DFT results

Ti4P3 in I-43d, neutral N interstitial, 28-atom cell by DFT (LDA) → DOS within ~0.4 eV of EF 0.664 states/eV per atom
Hf4AuGeN2 in P-6m2, no. 187, (11-20) surface, 8.0 Å film by DFT-PBEsol → work function 3.58 eV
SrSn2Ge2, (11-20) slab, about 10 Å thick (on the ordered crystal's own axes) by DFT-r2SCAN → DOS within ~0.2 eV of EF 0.476 states/eV per atom
GeSi5 in R32, no. 155, (10-11) surface, 11.1 Å film, hydrogen-capped by optB86b-vdW (remark: doubtful: it includes the strain energy of another functional's geometry) → surface formation energy with respect to the bulk and H2 molecules 0.452 J m⁻²
Pt2AgGa in P4/mmm, no. 123, Pt_i (q = 0), 32-atom cell by DFT-r2SCAN → DOS within ~0.4 eV of EF 0.266 states/eV per atom
Ti7Fe6 in R-3m, no. 166 by EAM (force field) → bulk modulus K 148 GPa
Fe3Pt2Pd in P4/mmm, no. 123, (110) surface, 7.6 Å film by DFT-PBEsol → net magnetization 1.68 μ_B/atom
germanium(IV) selenide (GeSe2) in I-42d, no. 122, Bi_Ge, 1 in 16 by DFT (LDA) (remark: doubtful: it includes the strain energy of another functional's geometry) → ΔE_sub 1.45 eV